Relaxed structures from a DFT study of W on Pd's site at the 1/2⟨110⟩ edge dislocation in Pd (Fm-3m)

They can include metastable forms and reference structures, such as a clean host or a free molecule. Learned potentials proposed many of the starting structures, and made any amorphous part.

The defect in the dipole's cell (Pd743W), relaxed in PBEsol with the first 502 atoms held:
744
Lattice="42.7653 0 0 0.0709 26.8455 2.3746 0 0 9.4982" pbc="T T T"
Pd 19.952 1.072 0.744
Pd 17.099 1.223 0.717
Pd 2.759 1.301 0.702
Pd 5.615 1.403 0.681
Pd 8.49 1.445 0.675
Pd 11.375 1.429 0.677
Pd 14.242 1.353 0.69
Pd 17.703 7.836 0.699
Pd 22.799 0.926 0.769
Pd 15.075 7.994 0.783
Pd 4.701 8.055 0.832
Pd 12.482 8.064 0.921
Pd 9.889 8.043 1.013
Pd 7.291 8.064 0.969
Pd 15.761 3.484 1.424
Pd 4.111 3.552 1.403
Pd 7.01 3.616 1.367
Pd 9.948 3.619 1.358
Pd 12.875 3.589 1.381
Pd 21.464 3.19 1.493
Pd 18.623 3.336 1.463
Pd 21.853 9.876 1.502
Pd 19.187 10.027 1.525
Pd 24.655 16.544 1.531
Pd 27.312 16.476 1.466
Pd 16.535 10.191 1.566
Pd 3.267 10.27 1.586
Pd 5.924 10.349 1.65
Pd 13.882 10.313 1.624
Pd 22.004 16.691 1.582
Pd 40.577 16.795 1.613
Pd 0.483 16.94 1.633
Pd 19.348 16.853 1.617
Pd 16.674 16.993 1.633
Pd 3.171 17.056 1.639
Pd 5.872 17.128 1.643
Pd 11.281 17.143 1.644
Pd 13.982 17.092 1.639
Pd 8.577 17.154 1.645
Pd 11.226 10.348 1.686
Pd 8.577 10.352 1.699
Pd 8.475 5.786 1.98
Pd 11.438 5.781 2
Pd 14.426 5.729 2.107
Pd 5.493 5.775 2.059
Pd 28.671 18.769 2.139
Pd 31.27 18.771 2.126
Pd 20.17 5.457 2.229
Pd 17.334 5.599 2.187
Pd 2.546 5.68 2.16
Pd 33.861 18.747 2.239
Pd 22.97 5.331 2.259
Pd 23.247 12.076 2.317
Pd 20.579 12.222 2.337
Pd 26.081 18.765 2.265
Pd 4.317 26.004 2.342
Pd 12.827 26.043 2.337
Pd 7.152 26.075 2.332
Pd 9.99 26.089 2.332
Pd 17.918 12.384 2.362
Pd 1.894 12.47 2.375
Pd 15.253 12.525 2.39
Pd 4.564 12.58 2.404
Pd 7.238 12.622 2.434
Pd 9.909 12.623 2.443
Pd 12.581 12.602 2.422
Pd 36.459 18.837 2.372
Pd 23.479 18.884 2.389
Pd 20.831 19.043 2.447
Pd 39.099 18.989 2.442
Pd 4.473 19.346 2.444
Pd 15.414 19.299 2.449
Pd 7.209 19.397 2.438
Pd 9.945 19.406 2.438
Pd 12.681 19.374 2.441
Pd 27.077 25.413 2.45
Pd 24.215 25.512 2.43
Pd 21.361 25.654 2.402
Pd 41.402 25.748 2.385
Pd 18.509 25.806 2.376
Pd 1.48 25.888 2.362
Pd 15.665 25.943 2.352
Pd 41.786 19.131 2.461
Pd 18.136 19.185 2.457
Pd 1.74 19.254 2.455
Pd 9.933 1.444 3.05
Pd 21.734 7.62 3.048
Pd 21.376 0.997 3.132
Pd 18.526 1.148 3.105
Pd 1.333 1.235 3.09
Pd 15.671 1.293 3.078
Pd 4.186 1.359 3.065
Pd 7.05 1.432 3.051
Pd 12.811 1.399 3.056
Pd 19.036 7.759 3.056
Pd 16.382 7.917 3.107
Pd 3.401 8 3.143
Pd 24.613 14.282 3.111
Pd 21.947 14.417 3.14
Pd 24.219 0.863 3.154
Pd 13.777 8.047 3.224
Pd 19.286 14.579 3.166
Pd 0.533 14.671 3.181
Pd 16.62 14.729 3.186
Pd 3.207 14.797 3.197
Pd 13.942 14.833 3.203
Pd 5.89 14.87 3.212
Pd 8.575 14.893 3.223
Pd 11.259 14.882 3.219
Pd 3.027 21.535 3.233
Pd 16.91 21.475 3.249
Pd 5.805 21.612 3.218
Pd 8.577 21.646 3.212
Pd 11.348 21.633 3.215
Pd 14.124 21.575 3.226
Pd 5.997 8.076 3.279
Pd 22.554 21.204 3.323
Pd 37.345 21.156 3.336
Pd 19.713 21.346 3.279
Pd 40.196 21.293 3.289
Pd 0.238 21.423 3.258
Pd 8.589 8.047 3.383
Pd 11.187 8.053 3.356
Pd 25.473 21.079 3.41
Pd 34.409 21.052 3.43
Pd 28.462 21.038 3.511
Pd 31.424 21.034 3.52
Pd 8.476 3.621 3.733
Pd 11.417 3.611 3.74
Pd 17.194 3.412 3.819
Pd 2.674 3.493 3.799
Pd 14.322 3.546 3.776
Pd 5.555 3.595 3.758
Pd 22.878 3.124 3.88
Pd 20.046 3.261 3.853
Pd 23.193 9.812 3.871
Pd 20.518 9.949 3.886
Pd 17.86 10.109 3.918
Pd 1.941 10.2 3.935
Pd 25.983 16.498 3.874
Pd 23.329 16.611 3.933
Pd 4.595 10.321 3.991
Pd 12.553 10.34 4.032
Pd 15.209 10.262 3.968
Pd 20.678 16.774 3.976
Pd 18.014 16.927 4.001
Pd 41.91 16.87 4
Pd 1.825 17.003 4.012
Pd 15.33 17.049 4.011
Pd 4.52 17.098 4.015
Pd 7.224 17.146 4.019
Pd 12.632 17.124 4.016
Pd 9.929 17.153 4.02
Pd 21.264 23.466 4.046
Pd 18.42 23.614 4.015
Pd 41.49 23.557 4.024
Pd 1.553 23.69 3.998
Pd 15.594 23.741 3.99
Pd 4.367 23.796 3.978
Pd 12.782 23.831 3.973
Pd 7.174 23.86 3.968
Pd 9.977 23.872 3.967
Pd 9.901 10.349 4.076
Pd 7.252 10.355 4.055
Pd 27.017 23.224 4.127
Pd 29.948 23.201 4.147
Pd 32.884 23.208 4.133
Pd 24.128 23.321 4.086
Pd 35.778 23.281 4.095
Pd 38.644 23.414 4.054
Pd 6.989 5.788 4.382
Pd 9.954 5.783 4.352
Pd 12.933 5.767 4.423
Pd 4.006 5.738 4.491
Pd 15.892 5.67 4.529
Pd 29.97 18.778 4.488
Pd 32.567 18.753 4.546
Pd 21.572 5.391 4.62
Pd 18.758 5.527 4.585
Pd 27.376 18.756 4.569
Pd 21.912 12.145 4.7
Pd 19.249 12.303 4.723
Pd 24.784 18.811 4.709
Pd 35.158 18.776 4.685
Pd 42.824 25.82 4.747
Pd 17.086 25.878 4.738
Pd 2.899 25.951 4.726
Pd 5.735 26.046 4.71
Pd 14.246 25.999 4.718
Pd 8.571 26.089 4.706
Pd 11.409 26.073 4.708
Pd 3.228 12.533 4.763
Pd 16.587 12.46 4.75
Pd 5.901 12.609 4.794
Pd 8.574 12.625 4.817
Pd 11.244 12.617 4.81
Pd 13.917 12.572 4.78
Pd 37.772 18.913 4.79
Pd 22.162 18.965 4.8
Pd 19.489 19.117 4.83
Pd 40.437 19.062 4.831
Pd 0.378 19.195 4.834
Pd 16.778 19.246 4.829
Pd 3.105 19.305 4.824
Pd 14.048 19.342 4.819
Pd 5.841 19.377 4.815
Pd 8.577 19.406 4.812
Pd 11.313 19.395 4.813
Pd 25.645 25.455 4.817
Pd 22.787 25.58 4.791
Pd 19.934 25.73 4.764
Pd 5.615 1.403 5.43
Pd 8.49 1.445 5.424
Pd 11.375 1.429 5.426
Pd 14.242 1.353 5.44
Pd 20.381 7.686 5.423
Pd 17.703 7.836 5.448
Pd 22.799 0.926 5.518
Pd 19.952 1.072 5.493
Pd 17.099 1.223 5.466
Pd 2.759 1.301 5.452
Pd 15.075 7.994 5.532
Pd 23.279 14.343 5.501
Pd 20.617 14.498 5.528
Pd 4.701 8.055 5.581
Pd 1.869 14.739 5.564
Pd 17.954 14.658 5.551
Pd 4.548 14.841 5.579
Pd 15.282 14.788 5.569
Pd 7.233 14.886 5.593
Pd 9.917 14.891 5.597
Pd 12.601 14.864 5.586
Pd 18.308 21.413 5.638
Pd 41.603 21.359 5.647
Pd 1.634 21.482 5.619
Pd 15.515 21.529 5.611
Pd 4.417 21.579 5.599
Pd 7.191 21.635 5.588
Pd 9.963 21.645 5.587
Pd 12.735 21.609 5.594
Pd 7.291 8.064 5.718
Pd 12.482 8.064 5.67
Pd 24 21.135 5.733
Pd 35.89 21.095 5.75
Pd 38.778 21.224 5.683
Pd 21.126 21.276 5.673
Pd 9.889 8.043 5.763
Pd 26.969 21.048 5.843
Pd 29.944 21.037 5.902
Pd 32.912 21.034 5.86
Pd 7.01 3.616 6.116
Pd 9.948 3.619 6.107
Pd 12.875 3.589 6.13
Pd 21.464 3.19 6.242
Pd 18.623 3.336 6.212
Pd 15.761 3.484 6.173
Pd 4.111 3.552 6.153
Pd 27.312 16.476 6.215
Pd 21.853 9.876 6.251
Pd 19.187 10.027 6.274
Pd 16.535 10.191 6.316
Pd 3.267 10.27 6.336
Pd 24.655 16.544 6.28
Pd 22.004 16.691 6.331
Pd 5.771 23.834 6.346
Pd 8.575 23.873 6.341
Pd 11.379 23.858 6.343
Pd 5.924 10.349 6.399
Pd 11.226 10.348 6.435
Pd 13.882 10.313 6.373
Pd 8.577 10.352 6.448
Pd 40.577 16.795 6.362
Pd 0.483 16.94 6.382
Pd 19.348 16.853 6.366
Pd 16.674 16.993 6.382
Pd 3.171 17.056 6.388
Pd 5.872 17.128 6.392
Pd 11.281 17.143 6.393
Pd 13.982 17.092 6.388
Pd 8.577 17.154 6.395
Pd 37.213 23.344 6.448
Pd 22.693 23.391 6.439
Pd 19.839 23.541 6.404
Pd 40.069 23.486 6.413
Pd 0.141 23.626 6.385
Pd 2.961 23.748 6.362
Pd 17.005 23.681 6.376
Pd 14.187 23.792 6.355
Pd 28.478 23.206 6.516
Pd 31.42 23.2 6.519
Pd 34.336 23.234 6.49
Pd 25.568 23.262 6.482
Pd 8.475 5.786 6.729
Pd 11.438 5.781 6.749
Pd 5.493 5.775 6.808
Pd 17.334 5.599 6.937
Pd 2.546 5.68 6.909
Pd 14.426 5.729 6.856
Pd 28.671 18.769 6.888
Pd 31.27 18.771 6.875
Pd 22.97 5.331 7.008
Pd 20.17 5.457 6.978
Pd 33.861 18.747 6.988
Pd 26.081 18.765 7.015
Pd 23.247 12.076 7.066
Pd 20.579 12.222 7.086
Pd 17.918 12.384 7.111
Pd 1.894 12.47 7.124
Pd 15.253 12.525 7.139
Pd 36.459 18.837 7.121
Pd 23.479 18.884 7.138
Pd 41.402 25.748 7.134
Pd 18.509 25.806 7.125
Pd 1.48 25.888 7.111
Pd 15.665 25.943 7.102
Pd 4.317 26.004 7.091
Pd 12.827 26.043 7.086
Pd 7.152 26.075 7.082
Pd 9.99 26.089 7.081
Pd 4.564 12.58 7.153
Pd 7.238 12.622 7.183
Pd 9.909 12.623 7.192
Pd 12.581 12.602 7.171
Pd 20.831 19.043 7.196
Pd 39.099 18.989 7.191
Pd 41.786 19.131 7.21
Pd 18.136 19.185 7.206
Pd 1.74 19.254 7.204
Pd 4.473 19.346 7.193
Pd 15.414 19.299 7.198
Pd 7.209 19.397 7.187
Pd 9.945 19.406 7.187
Pd 12.681 19.374 7.19
Pd 27.077 25.413 7.199
Pd 24.215 25.512 7.179
Pd 21.361 25.654 7.152
Pd 1.333 1.235 7.839
Pd 15.671 1.293 7.827
Pd 4.186 1.359 7.814
Pd 7.05 1.432 7.799
Pd 9.933 1.444 7.799
Pd 12.811 1.399 7.805
Pd 21.734 7.62 7.797
Pd 19.036 7.759 7.804
Pd 24.219 0.863 7.903
Pd 21.376 0.997 7.88
Pd 18.526 1.148 7.854
Pd 16.382 7.917 7.856
Pd 3.401 8 7.892
Pd 24.613 14.282 7.861
Pd 21.947 14.417 7.889
Pd 19.286 14.579 7.915
Pd 0.533 14.671 7.93
Pd 16.62 14.729 7.935
Pd 3.207 14.797 7.946
Pd 13.777 8.047 7.973
Pd 5.997 8.076 8.028
Pd 13.942 14.833 7.953
Pd 5.89 14.87 7.961
Pd 8.575 14.893 7.972
Pd 11.259 14.883 7.968
Pd 19.713 21.346 8.029
Pd 40.196 21.293 8.038
Pd 0.238 21.423 8.007
Pd 3.027 21.535 7.982
Pd 16.91 21.475 7.998
Pd 5.805 21.612 7.967
Pd 8.577 21.646 7.961
Pd 11.348 21.633 7.964
Pd 14.124 21.575 7.975
Pd 8.589 8.047 8.132
Pd 11.187 8.053 8.105
Pd 22.554 21.204 8.073
Pd 37.345 21.156 8.085
Pd 25.473 21.079 8.159
Pd 34.409 21.052 8.179
Pd 28.462 21.038 8.261
Pd 31.423 21.034 8.269
Pd 2.674 3.493 8.548
Pd 14.322 3.546 8.525
Pd 5.555 3.595 8.507
Pd 8.476 3.621 8.482
Pd 11.417 3.611 8.489
Pd 22.878 3.124 8.629
Pd 20.046 3.261 8.602
Pd 17.194 3.412 8.568
Pd 23.193 9.812 8.62
Pd 20.518 9.949 8.635
Pd 25.983 16.498 8.622
Pd 17.86 10.109 8.667
Pd 1.941 10.2 8.684
Pd 4.595 10.321 8.74
Pd 15.209 10.262 8.717
Pd 23.329 16.611 8.682
Pd 20.678 16.774 8.725
Pd 18.014 16.927 8.75
Pd 41.91 16.87 8.749
Pd 1.553 23.69 8.748
Pd 15.594 23.741 8.739
Pd 4.367 23.796 8.727
Pd 12.782 23.831 8.722
Pd 7.174 23.86 8.717
Pd 9.977 23.872 8.716
Pd 9.901 10.349 8.825
Pd 12.553 10.34 8.781
Pd 7.252 10.355 8.804
Pd 1.825 17.003 8.761
Pd 15.33 17.049 8.76
Pd 4.52 17.098 8.764
Pd 7.224 17.146 8.768
Pd 12.632 17.124 8.765
Pd 9.929 17.153 8.769
Pd 24.128 23.321 8.835
Pd 35.778 23.281 8.844
Pd 38.644 23.414 8.804
Pd 21.264 23.466 8.795
Pd 18.42 23.614 8.764
Pd 41.49 23.557 8.773
Pd 27.017 23.224 8.877
Pd 29.948 23.201 8.896
Pd 32.884 23.208 8.882
Pd 6.989 5.788 9.131
Pd 9.954 5.783 9.101
Pd 4.006 5.738 9.24
Pd 12.933 5.767 9.172
Pd 29.97 18.778 9.237
Pd 18.758 5.527 9.334
Pd 15.892 5.67 9.278
Pd 27.376 18.756 9.318
Pd 32.567 18.753 9.295
Pd 21.572 5.391 9.368
Pd 21.912 12.145 9.449
Pd 35.158 18.776 9.434
Pd 19.249 12.303 9.472
Pd 3.228 12.533 9.512
Pd 16.587 12.46 9.499
Pd 5.901 12.609 9.543
Pd 13.917 12.572 9.529
Pd 24.784 18.811 9.458
Pd 37.772 18.913 9.539
Pd 22.162 18.965 9.549
Pd 22.787 25.58 9.54
Pd 19.934 25.73 9.513
Pd 42.824 25.82 9.496
Pd 17.086 25.878 9.487
Pd 2.899 25.951 9.474
Pd 5.735 26.046 9.459
Pd 14.246 25.999 9.467
Pd 8.571 26.089 9.455
Pd 11.409 26.073 9.457
Pd 8.574 12.625 9.566
Pd 11.244 12.617 9.559
Pd 19.489 19.117 9.579
Pd 40.437 19.062 9.58
Pd 0.378 19.195 9.583
Pd 16.778 19.246 9.578
Pd 3.105 19.305 9.573
Pd 14.048 19.342 9.568
Pd 5.841 19.377 9.564
Pd 8.577 19.406 9.561
Pd 11.313 19.395 9.562
Pd 25.645 25.455 9.565
Pd 20.381 7.686 10.172
Pd 23.279 14.343 10.25
Pd 20.617 14.498 10.277
Pd 1.869 14.739 10.313
Pd 17.954 14.658 10.3
Pd 4.548 14.841 10.328
Pd 15.282 14.788 10.318
Pd 7.233 14.886 10.342
Pd 9.917 14.891 10.346
Pd 12.601 14.864 10.335
Pd 4.417 21.579 10.348
Pd 7.191 21.635 10.337
Pd 9.963 21.645 10.336
Pd 12.735 21.609 10.343
Pd 38.778 21.224 10.432
Pd 21.126 21.276 10.422
Pd 18.308 21.413 10.386
Pd 41.603 21.359 10.396
Pd 1.634 21.482 10.368
Pd 15.515 21.529 10.36
Pd 24 21.135 10.482
Pd 35.89 21.095 10.499
Pd 26.969 21.048 10.592
Pd 32.912 21.034 10.609
Pd 29.944 21.037 10.651
Pd 0.141 23.626 11.134
Pd 2.961 23.748 11.111
Pd 17.005 23.681 11.125
Pd 5.771 23.834 11.095
Pd 14.187 23.792 11.104
Pd 8.575 23.873 11.09
Pd 11.379 23.858 11.092
Pd 34.336 23.234 11.239
Pd 25.568 23.262 11.231
Pd 37.213 23.344 11.197
Pd 22.693 23.391 11.188
Pd 19.839 23.541 11.153
Pd 40.069 23.486 11.162
Pd 28.478 23.206 11.265
Pd 31.42 23.2 11.267
Pd 42.672 1.166 0.728
Pd 28.563 7.428 0.689
Pd 31.299 7.423 0.69
Pd 25.827 7.472 0.685
Pd 34.034 7.458 0.687
Pd 36.767 7.534 0.679
Pd 23.094 7.56 0.677
Pd 2.091 7.927 0.721
Pd 28.475 0.746 0.795
Pd 31.313 0.736 0.797
Pd 25.639 0.812 0.788
Pd 34.15 0.782 0.796
Pd 36.986 0.886 0.775
Pd 39.827 1.021 0.752
Pd 1.242 3.426 1.444
Pd 27.103 2.988 1.532
Pd 29.907 2.953 1.538
Pd 32.707 2.97 1.529
Pd 35.516 3.039 1.518
Pd 24.29 3.068 1.517
Pd 38.329 3.151 1.505
Pd 41.157 3.286 1.477
Pd 27.237 9.694 1.483
Pd 29.939 9.672 1.478
Pd 32.645 9.681 1.492
Pd 35.351 9.734 1.497
Pd 24.538 9.76 1.491
Pd 38.045 9.837 1.489
Pd 40.721 9.971 1.503
Pd 0.616 10.123 1.537
Pd 35.27 16.511 1.517
Pd 37.923 16.64 1.573
Pd 39.637 5.421 2.247
Pd 42.451 5.549 2.211
Pd 25.757 5.241 2.28
Pd 28.536 5.193 2.293
Pd 31.309 5.189 2.292
Pd 34.074 5.218 2.265
Pd 36.846 5.309 2.27
Pd 28.608 11.938 2.28
Pd 31.291 11.936 2.277
Pd 25.925 11.979 2.297
Pd 33.978 11.957 2.293
Pd 36.661 12.043 2.304
Pd 39.333 12.169 2.322
Pd 41.996 12.321 2.347
Pd 35.701 25.475 2.436
Pd 38.554 25.603 2.409
Pd 29.957 25.376 2.454
Pd 32.839 25.395 2.452
Pd 40.85 7.712 3.045
Pd 38.409 0.947 3.137
Pd 41.249 1.093 3.115
Pd 27.192 7.446 3.064
Pd 29.932 7.424 3.073
Pd 32.687 7.436 3.101
Pd 24.457 7.511 3.055
Pd 35.381 7.49 3.095
Pd 38.13 7.59 3.056
Pd 0.769 7.851 3.064
Pd 27.285 14.214 3.077
Pd 29.957 14.2 3.057
Pd 32.629 14.201 3.068
Pd 35.303 14.25 3.1
Pd 37.972 14.369 3.13
Pd 29.891 0.73 3.17
Pd 27.057 0.772 3.167
Pd 32.731 0.756 3.171
Pd 35.569 0.833 3.16
Pd 40.634 14.52 3.158
Pd 42.58 3.355 3.835
Pd 28.639 16.472 3.812
Pd 31.288 16.468 3.804
Pd 25.697 3.022 3.899
Pd 28.506 2.964 3.91
Pd 31.31 2.96 3.91
Pd 34.111 3.008 3.899
Pd 36.918 3.095 3.887
Pd 39.74 3.215 3.865
Pd 25.884 9.722 3.863
Pd 28.583 9.681 3.857
Pd 31.282 9.682 3.851
Pd 33.998 9.666 3.887
Pd 36.708 9.789 3.859
Pd 39.39 9.903 3.871
Pd 42.056 10.047 3.893
Pd 33.941 16.475 3.858
Pd 36.597 16.566 3.921
Pd 39.249 16.718 3.969
Pd 24.362 5.28 4.644
Pd 38.238 5.361 4.635
Pd 41.043 5.483 4.603
Pd 1.11 5.615 4.563
Pd 27.144 5.211 4.661
Pd 29.925 5.184 4.668
Pd 32.715 5.237 4.672
Pd 35.435 5.295 4.663
Pd 29.948 11.935 4.652
Pd 32.635 11.932 4.658
Pd 24.584 12.02 4.682
Pd 27.265 11.954 4.663
Pd 35.32 11.984 4.674
Pd 37.999 12.102 4.689
Pd 40.667 12.246 4.709
Pd 0.563 12.399 4.736
Pd 28.514 25.387 4.827
Pd 31.4 25.378 4.829
Pd 34.272 25.428 4.822
Pd 37.128 25.535 4.798
Pd 39.98 25.674 4.771
Pd 28.563 7.428 5.438
Pd 31.341 7.424 5.439
Pd 25.818 7.473 5.434
W 34.034 7.458 5.438
Pd 36.725 7.532 5.429
Pd 23.092 7.56 5.426
Pd 39.493 7.646 5.418
Pd 42.204 7.78 5.423
Pd 28.622 14.204 5.439
Pd 31.292 14.196 5.433
Pd 28.475 0.745 5.544
Pd 31.314 0.74 5.545
Pd 25.639 0.811 5.537
Pd 34.15 0.794 5.54
Pd 36.986 0.889 5.524
Pd 39.827 1.019 5.501
Pd 42.673 1.165 5.477
Pd 2.093 7.927 5.471
Pd 25.949 14.24 5.469
Pd 33.965 14.212 5.458
Pd 36.639 14.301 5.49
Pd 39.303 14.443 5.519
Pd 41.966 14.597 5.545
Pd 38.333 3.147 6.25
Pd 41.161 3.283 6.224
Pd 1.242 3.425 6.193
Pd 32.664 9.647 6.223
Pd 27.236 9.694 6.232
Pd 29.945 9.67 6.226
Pd 35.332 9.7 6.227
Pd 24.537 9.761 6.242
Pd 38.04 9.835 6.237
Pd 29.964 16.473 6.173
Pd 32.613 16.464 6.199
Pd 27.099 2.985 6.279
Pd 29.904 2.95 6.284
Pd 32.71 2.98 6.28
Pd 35.514 3.049 6.27
Pd 24.289 3.067 6.266
Pd 40.722 9.971 6.253
Pd 0.617 10.125 6.287
Pd 35.27 16.508 6.265
Pd 37.922 16.64 6.321
Pd 25.753 5.239 7.028
Pd 28.527 5.188 7.037
Pd 31.293 5.177 7.042
Pd 34.075 5.259 7.004
Pd 36.863 5.297 7.021
Pd 39.645 5.417 6.991
Pd 42.455 5.548 6.959
Pd 28.609 11.939 7.029
Pd 31.294 11.929 7.027
Pd 33.978 11.95 7.04
Pd 25.926 11.979 7.047
Pd 36.659 12.036 7.055
Pd 39.331 12.17 7.071
Pd 41.996 12.322 7.097
Pd 29.958 25.376 7.203
Pd 32.84 25.398 7.202
Pd 35.7 25.478 7.186
Pd 38.553 25.603 7.159
Pd 27.192 7.444 7.808
Pd 29.932 7.418 7.805
Pd 32.686 7.435 7.776
Pd 24.457 7.511 7.805
Pd 35.382 7.489 7.77
Pd 38.131 7.583 7.789
Pd 40.85 7.709 7.789
Pd 0.768 7.852 7.815
Pd 27.285 14.215 7.827
Pd 29.955 14.204 7.807
Pd 32.628 14.201 7.816
Pd 35.303 14.25 7.848
Pd 29.895 0.733 7.92
Pd 27.057 0.772 7.916
Pd 32.733 0.758 7.92
Pd 35.567 0.834 7.909
Pd 38.406 0.95 7.888
Pd 41.249 1.093 7.864
Pd 37.973 14.373 7.88
Pd 40.635 14.52 7.907
Pd 25.697 3.021 8.649
Pd 34.111 3.004 8.649
Pd 36.923 3.09 8.638
Pd 39.743 3.215 8.614
Pd 42.58 3.355 8.584
Pd 25.888 9.72 8.611
Pd 28.592 9.676 8.601
Pd 31.298 9.67 8.603
Pd 33.999 9.709 8.624
Pd 36.694 9.777 8.61
Pd 39.381 9.898 8.615
Pd 42.051 10.045 8.641
Pd 28.638 16.473 8.561
Pd 31.288 16.471 8.553
Pd 33.942 16.477 8.605
Pd 28.504 2.963 8.659
Pd 31.305 2.954 8.659
Pd 36.597 16.568 8.67
Pd 39.249 16.718 8.719
Pd 1.107 5.615 9.313
Pd 27.145 5.21 9.41
Pd 29.916 5.182 9.416
Pd 32.687 5.202 9.4
Pd 24.365 5.281 9.394
Pd 35.463 5.262 9.39
Pd 38.246 5.36 9.383
Pd 41.042 5.483 9.352
Pd 29.951 11.933 9.398
Pd 32.635 11.944 9.409
Pd 24.585 12.019 9.431
Pd 27.268 11.951 9.411
Pd 35.321 11.995 9.424
Pd 37.997 12.101 9.435
Pd 40.665 12.243 9.457
Pd 0.562 12.398 9.484
Pd 37.127 25.537 9.547
Pd 39.979 25.675 9.52
Pd 28.515 25.387 9.577
Pd 31.401 25.38 9.577
Pd 34.272 25.431 9.57
Pd 39.492 7.646 10.167
Pd 42.195 7.779 10.172
Pd 25.949 14.239 10.218
Pd 28.621 14.203 10.187
Pd 31.292 14.201 10.181
Pd 33.966 14.225 10.204
Pd 36.639 14.305 10.238
Pd 39.304 14.443 10.268
Pd 41.966 14.597 10.294
Pd 29.963 16.473 10.923
Pd 32.613 16.468 10.949
